Calculated properties

- W(110)(2×1)-O with O at θ = 0.5 in threefold hollows compared to a-SiO₂ with 4.1 OH per nm², initial uptake of Mo(CO)6 with no inhibitor, precursor partial pressure 10 Pa: transition-state theory on optB88-vdW//r²SCAN+rVV10 (no better than guessing on published processes) (remark: r2SCAN+rVV10 missed its lab check on sticking probabilities; first steps on ideal surfaces, not a film's selectivity; one patch of a glass that a learned potential made; the limits are for a further step that takes 1 s or no time; the slab has a lower form; this approach missed its lab check on selectivity) lower bound of log₁₀(rA/rB) with A = O-covered W and B = SiO₂ at 150 °C -0.2, lower bound of log₁₀(rA/rB) with A = O-covered W and B = SiO₂ at 250 °C -2.9, lower bound of log₁₀(rA/rB) with A = O-covered W and B = SiO₂ at 350 °C -4.7, upper limit of log10 of the uptake rate on O-covered W over that on SiO₂ at 150 °C 5.3, upper limit of log10 of the uptake rate on O-covered W over that on SiO₂ at 250 °C 3.8, upper limit of log10 of the uptake rate on O-covered W over that on SiO₂ at 350 °C 2.9